According to optB88-vdW, AlFeO3 (Amm2) (remark: not the ground state) has a magnetization M of 0.7 μB per atom. In the lab, AlFeO3 (orthorhombic, Pna21) shows a saturation moment per atom of 0.08 μB (powder, approximate, spontaneous magnetization per Fe).
According to DFT-PBEsol, Ca3Ru2Au (#123) (remark: doubtful) has a magnetization M of 0.3 μB per atom.
At the DFT (r2SCAN) level, ordered MgScMo0.5W0.5O4 (#12) (+1.5% [010] uniaxial strain) (remark: not the ground state) shows a magnetization M of 0.0 μB per atom.
According to AM05, TiCr2CN2 (P3m1) has a magnetization M of 0.0 μB per atom.
At the DFT-PBEsol level, V3Pd6ZnCd2 (#65) shows a magnetization M of 0.0 μB per atom.
At the DFT (r2SCAN) level, RuCoPbO6 (#149) (at 4 gigapascals) shows a magnetization M of 0.3 μB per atom.
According to DFT (LDA), Cu2MnSnTeSe3 (#8) has a magnetization M of 0.6 μB per atom.
According to r²SCAN+rVV10, CoMn (#123) has a magnetization M of 0.7 μB per atom.
At the hybrid DFT (HSE06) level, Cu3Au-type MnNi3 (+0.8% (001) biaxial strain) shows a magnetization M of 1.5 μB per atom. In experiments on unstrained MnNi3 (Cu3Au(L1_2) type, ordered, Pm-3m), the saturation moment per atom is 1.1 μB (extrapolated to 0 K, highest reported value).
At the LC-ωPBE level, copper(II) metasilicate (#51) (remark: not the ground state) shows a magnetization M of 0.2 μB per atom.
At the PBEsol+SOC level, molybdenum diarsenide (#205) shows a magnetization M of 0.7 μB per atom.
At the DFT-PBEsol level, FePt5 (#65) shows a magnetization M of 0.8 μB per atom.